First-principles data

crystal & space group & case & theory & remark & result \\
\hline
H-terminated Si(110) (apart from the reaction site) & - & band of the Si-H stretch of SiH bonded to three Si (2 modes per cell) at the reacting site before the step SiH2Cl2(g) → SiH2Cl* + Cl* (at two bonded surface atoms (bare Si and bare Si)), slab model with a cell area of 1.3 nm² & r2SCAN+rVV10 & - & ν̃_harm of the band's lowest-wavenumber component 2140 cm⁻¹; highest harmonic frequency in the band 2155 cm⁻¹ \\
alpha-quartz SiO2 & P3221 & interstitial N, in its lowest form at each charge & HSE06 & a doubtful electronic state; not checked against measurements & ΔE^f (q = +1, E$_F$ = E$_v$, hydrostatic, ΔV/V$_0$ = -1.5%) 26 meV; ΔE^f (q = +1, E$_F$ = E$_v$, hydrostatic, ΔV/V$_0$ = +1.5%) -19 meV; ΔE$_{form}$ (-2% biaxial strain, (001) plane, q = +1, E$_F$ at VBM) 58 meV; ΔE$_{form}$ (+2% biaxial strain, (001) plane, q = +1, E$_F$ at VBM) -23 meV; formation energy at -1% strain under [100] uniaxial stress relative to the unstrained crystal, charge state +1, energetically most favourable orientation, Fermi level at the valence band maximum 3 meV; formation energy at +1% strain under [100] uniaxial stress relative to the unstrained crystal, charge state +1, energetically most favourable orientation, Fermi level at the valence band maximum -8 meV \\